DFT results

GGA-PBE run on HgCuAs (P4/nmm), under 1.5 GPa pressure finished: cell volume per atom = 19 Å^3/atom
r²SCAN run on SrIr2 (Fd-3m) finished: cell volume per atom = 19 Å^3/atom
PBE+D3(BJ) run on PNbS₄ (P-6m2) finished: cell volume per atom = 18 Å^3/atom
DFT-LDA run on O1-CoO2 (P-3m1) finished: net magnetization = 0.2 μB per atom
GGA-PBEsol run on Ta₃Ru₂ (P4/mmm), (100) in-plane biaxial strain of +0.5% finished: density of electronic states g(E) within roughly 0.2 eV on either side of the Fermi level = 0.964 states/eV per atom, energy relative to the unstrained structure = 0.047 meV/atom, average of the two in-plane principal stresses (tension taken as positive) = 0.158 GPa
GGA-PBEsol run on PbZnS₂ (P-4m2) finished: lowest ω_opt(Γ) (< 0 if imaginary) = 53.18 cm⁻¹
GGA-PBEsol run on SnS₂O₆ (Pa-3) finished: lowest ω_opt(Γ) (< 0 if imaginary) = -42.08 cm⁻¹
GGA-PBE run on GaAlNP (P3m1) (remark: without LO-TO splitting) finished: highest-frequency Γ mode without LO–TO splitting = 546 cm⁻¹
MACE-MPA-0 (machine-learned potential) run on Pb2GeSSe2 (Immm) finished: polycrystalline shear modulus in the Voigt-Reuss-Hill approximation = 23.93 GPa, polycrystalline Young's modulus (Hill) = 62.01 GPa, Hill-averaged Poisson ratio = 0.295, aggregate compressional wave velocity V_P = 3.442 km s⁻¹, S-wave velocity of the polycrystalline material = 1.854 km s⁻¹, Debye temperature from elastic wave velocities = 205.6 K
r²SCAN run on LaLuO3 (P3m1), on the lattice of LaScO3 finished: bulk elastic modulus = 173 GPa
PBE0 run on Mg₂SbBr (R3m) finished: calculated direct gap E_g,dir = 0.969 eV
GGA-PBE run on Hg2TiO4 (I4/mmm) finished: density of electronic states g(E) within roughly 0.2 eV on either side of the Fermi level = 0.051 states/eV per atom
HSE run on MgCd₂Zn₃O₆ (P3m1), (0001) in-plane biaxial strain of +2% finished: calculated band gap E_g = 1.7 eV
AM05 run on TlGaSSe (R3m) finished: lowest ω_opt(Γ) (< 0 if imaginary) = 42.20 cm⁻¹
PET-MAD-S 1.6 (machine-learned potential) run on AlSc₂Ga₃N₆ (P3m1) finished: bulk elastic modulus = 238 GPa
MACE-MPA-0 (machine-learned potential) run on Pb₂HfTaO₆ (P4/mmm) finished: cell volume per atom = 14 Å^3/atom